DFT results

Compound; System; Method; Remark; Result
oxygen-vacancy–fluorine complex near the interface of an amorphous Al₂O₃ film on amorphous InGaZnO₄; 2.4 Å from interface 1 on the amorphous InGaZnO₄ side; HSE06; "one site in one model; a nearby site is lower; a lower state of another sort isn't counted; a lower structure may be missing; not checked against measurements"; "binding energy (positive if bound) relative to interstitial F 6.3 Å into the amorphous InGaZnO4 (Fermi level at the VBM of amorphous InGaZnO4) -0.63 eV; binding energy (positive if bound) relative to interstitial F 6.3 Å into the amorphous InGaZnO4 (Fermi level at mid-gap of amorphous InGaZnO4) 1.99 eV"
aqueous SiH(OH)-SiH2 in the ring SiH(OH)(SiH2)4; reactant, before attack at the bond written as a dash; B3LYP-D4/C-PCM; -; Si-Si distance (bond to the leaving group) 2.358 Å
free-standing α-PbO₂-type (Pbcn) GeO₂(001) slab with 10 cation layers; indices defined for lattice constants 4.3, 5.3, 4.8 Å, nothing adsorbed; LDA on r2SCAN+rVV10 geometries; not checked against measurements; "surface energy (mean of both faces) 1.76 J/m2; energy relative to the bulk rutile (P42/mnm) phase 343.4 meV per cation; energy of the crystal that it was cut from relative to the bulk rutile (P42/mnm) phase 91.3 meV per cation; magnitude of the difference between its faces' vacuum levels 0.00 eV"
F⁻ + SnF₃·THF channel in gas-phase DEA to the adduct SnF₄·THF; thf: tetrahydrofuran; B2GP-PLYP-D3(BJ)//ωB97X-D3(BJ); not checked against measurements; thermochemical threshold energy at 0 K 1.43 eV